formula & space group & method & remark & Pugh's ratio B/G & longitudinal sound velocity [km/s] & speed of sound (transverse waves) [km/s] & mean sound velocity v$_m$ [km/s] & Debye temperature θ$_D$ [K] & minimum lattice thermal conductivity [W/m·K] \\
\hline
AgAu$_3$Mg$_2$Y$_3$ & Amm2 & r2SCAN meta-GGA & metallic, and in good metals electrons carry most of the heat & 3.24 & 3.72 & 1.74 & 1.96 & 208 & 0.51 \\
C3H4N3ORbS3 & P-1, No. 2 & r²SCAN+rVV10 & - & 2.40 & 3.63 & 1.88 & 2.10 & 260 & 0.71 \\
BaZn4Ge3 & P4/mmm & r2SCAN meta-GGA & metallic, and in good metals electrons carry most of the heat & 1.69 & 4.26 & 2.45 & 2.72 & 298 & 0.69 \\
Ti5NbCo4 & P4/mmm & r2SCAN meta-GGA & metallic, and in good metals electrons carry most of the heat & 2.10 & 6.18 & 3.34 & 3.72 & 458 & 1.2 \\
K2NiF4-type Ba$_2$O$_4$Ru & I4/mmm & r2SCAN meta-GGA & metallic, and in good metals electrons carry most of the heat & 2.08 & 5.38 & 2.91 & 3.25 & 389 & 1.0 \\
Mg2TaPt3Sb3 & Cc & r2SCAN meta-GGA & - & 2.22 & 4.30 & 2.28 & 2.55 & 277 & 0.65 \\
AsGe$_2$Ru$_3$Sc$_3$ & P$\bar{6}$2m & r2SCAN meta-GGA & metallic, and in good metals electrons carry most of the heat & 1.73 & 6.19 & 3.54 & 3.93 & 462 & 1.2 \\
Cu$_2$InS$_3$ & Cc & r2SCAN meta-GGA & metallic, and in good metals electrons carry most of the heat & 3.12 & 4.86 & 2.30 & 2.59 & 285 & 0.72 \\
Ag$_3$Ga$_2$InSe$_6$ & I$\bar{4}$ & r²SCAN+rVV10 & - & 4.18 & 3.63 & 1.55 & 1.75 & 177 & 0.43 \\
Ba$_3$GeS$_5$ & Pnma & r²SCAN+rVV10 & - & 1.96 & 4.14 & 2.28 & 2.54 & 251 & 0.53 \\
κ-FeMo$_4$Zr$_9$ & - & r2SCAN meta-GGA & metallic, and in good metals electrons carry most of the heat & 3.43 & 4.75 & 2.18 & 2.45 & 268 & 0.68 \\
BaRhSrZn & R3m & r²SCAN+rVV10 & metallic, and in good metals electrons carry most of the heat & 2.93 & 2.71 & 1.31 & 1.48 & 136 & 0.28 \\